Computed values

Task: estimate the WC result for the CoLuH3 (100) surface [Cmcm] (3.5-Å-thick slab) (remark: doubtful: it includes the strain energy of another functional's geometry).
Answer: surface energy σ 1.6 J/m²

Q: What does DFT (r2SCAN) give for a neutral Cd vacancy in BeCdSe2 [I-42d] (32-atom cell, from the pure elements)?
A: The formation energy E_f is 3.4 eV.

Task: estimate the DFT-PBEsol result for the neutral niobium vacancy in AlCoMo3Nb3 [R3] (calculated in a cell of 32 atoms).
Answer: density of states within about 0.4 eV of the Fermi energy 1.035 states/eV per atom, spin polarization around the Fermi energy 0.69 %, net spin magnetic moment per cell 4.251 μ_B and largest local magnetic moment (spin contribution) 0.945 μ_B

Task: estimate the DFT (LDA) result for the NiFe3 (0001) surface [R-3m] (5.7-Å-thick slab).
Answer: net magnetic moment μ 2.2 μ_B/atom

Task: estimate the vdW-DF-cx result for the neutral gallium vacancy (site 1 of 2) in Ga4Cu3InO8 [Pmm2] (calculated in a cell of 32 atoms) (remark: doubtful).
Answer: net spin magnetic moment per cell 0.246 μ_B and largest local magnetic moment (spin contribution) 0.071 μ_B

Task: estimate the WC result for In substituting for Mg in MgZn3S4 [Pmm2] (1 in 4).
Answer: net spin magnetic moment per cell 0.926 μ_B and largest local magnetic moment (spin contribution) 0.294 μ_B

Task: estimate the MACE-MPA-0 (machine-learned potential) result for In3TiSn2O6 [C2/m].
Answer: E_f -1.4 eV/atom

Task: estimate the DFT (r2SCAN) result for a substitutional cesium impurity at the rubidium site in SnHgRb2Te4 [I-42m] (1-in-8 replacement) (remark: doubtful: it includes the strain energy of another functional's geometry).
Answer: substitution energy 0.0 eV

Q: What does DFT-PBEsol give for a neutral rhodium-on-copper antisite defect (next to 8 Cu, 2 Pd and 2 Rh) in Cu6PdRh [P4/mmm] (calculated in a cell of 32 atoms)?
A: The density of states within about 0.4 eV of the Fermi energy is 0.747 states/eV per atom.

Task: estimate the rVV10 result for a substitutional cadmium impurity at the antimony site (site 4 of 6) in InBiSb6Te12 [P1] (1-in-12 replacement).
Answer: substitution energy 0.0 eV

Q: What does HISS give for the (001) surface of YInO3 [Pnma] (10.9 Å film)?
A: The calculated Eg (direct) is 4.096 eV.

Q: What does hybrid DFT (HSE06) give for the GaInAsSb (110) surface [P222_1] (8.6-Å-thick slab)?
A: The IP is 5.1 eV.

Q: What does DFT-PBEsol give for Ti3CrRu4 [P4/mmm]?
A: The bulk modulus B is 236 GPa.

Q: What does r2SCAN+rVV10 give for a substitutional iron impurity at the platinum site in 1T-PtS2 (5.56% Fe substitution)?
A: The unit-cell parameter a is 3.553 Å, the c is 4.977 Å, the average bond length at the dopant site (6 nearest neighbors) is 2.308 Å and the relative variation of the volume per atom is -2.880 %.

Task: estimate the DFT (r2SCAN) result for the (010) surface of LaIrAl [Pnma] (8.5 Å film).
Answer: mean nearest-neighbor separation 2.615 Å, film thickness (nucleus to nucleus) 6.979 Å and minimum interatomic distance 2.534 Å

Q: What does DFT (LDA) give for Co2Fe7 [P-3m1]?
A: The net magnetic moment μ is 2.3 μ_B/atom.

Q: What does DFT-PBEsol give for a substitutional zinc impurity at the cadmium site in CdMgRb2F6 [P4/mmm] (1-in-4 replacement)?
A: The substitution energy is -0.6 eV.

Q: What does DFT-PBEsol give for the Ti2CoS4 (100) surface [C2/m] (5.5-Å-thick slab)?
A: The density of states within about 0.2 eV of the Fermi energy is 0.834 states/eV per atom, the spin polarization around the Fermi energy is 61.10 % and the largest local magnetic moment (spin contribution) is 0.417 μ_B.

Task: estimate the hybrid DFT (HSE06) result for Al4NiIr3Y2 [P-4m2].
Answer: density of states within about 0.4 eV of the Fermi energy 0.419 states/eV per atom

Task: estimate the DFT (r2SCAN) result for a substitutional tantalum impurity at the germanium site in GeBi2Te4 [R-3m] (1-in-4 replacement).
Answer: net spin magnetic moment per cell 3 μ_B and largest local magnetic moment (spin contribution) 1.739 μ_B

Task: estimate the optPBE-vdW result for the ZnCd4Se2Te3 (11-20) surface [R3m] (4.4-Å-thick slab).
Answer: electron affinity (EA) 3.8 eV

Task: estimate the DFT-PBEsol result for Sr3Ga4 [Immm].
Answer: bulk modulus B 37 GPa

Task: estimate the r2SCAN+rVV10 result for Sn6Ni4Ca [I-42m].
Answer: density of states within about 0.4 eV of the Fermi energy 0.496 states/eV per atom

Task: estimate the DFT (r2SCAN) result for a substitutional bismuth impurity at the tellurium site in GdRbTe4 [P4/nbm] (1-in-16 replacement) (remark: doubtful).
Answer: net spin magnetic moment per cell 28.56 μ_B and largest local magnetic moment (spin contribution) 7.115 μ_B